According to MACE-MPA-0 (machine-learned potential), BaIr$_2$Cd$_5$ [No. 71] has a formation energy of -0.1 eV per atom.
According to PET-OMat-S (machine-learned potential), Pd7Ge [Fm-3m] (remark: without LO-TO splitting) has a highest zone-center phonon frequency of 227 cm⁻¹.
At the PBEsol level, Ti$_2$CoAl$_2$ [No. 160] shows a density of states within about 0.2 eV of the Fermi level of 0.933 states/eV per atom, a spin polarisation near the Fermi level of -7.52 % and a largest spin moment on one atom of 0.461 μB.
According to PBEsol, Ba$_3$CaIr$_2$O$_8$ [No. 164] (in the Ba$_3$CaCo$_2$O$_8$ lattice) has a density of states within about 0.4 eV of the Fermi level of 0.359 states/eV per atom.
At the r2SCAN+D3(BJ)-ATM level, LiH$_4$PCO$_3$ [No. 14] shows a theoretical smallest direct gap of 6.715 eV.
At the r2SCAN level, FeSi2 [Cmce] (-3% biaxial strain in the (010) plane) (remark: doubtful: two programs disagree under PBEsol) shows a mean electron effective mass of 4.43 electron masses.
At the LDA level, Hf$_3$Se$_4$Te$_2$ [No. 12] shows a density of states within about 0.2 eV of the Fermi level of 0.112 states/eV per atom.
At the PBEsol level, CdGd3O [R-3m] (remark: doubtful: the average over energy may be far from the value at the Fermi level itself, and can even change the other way) shows a density of states within about 0.4 eV of the Fermi level of 1.147 states/eV per atom.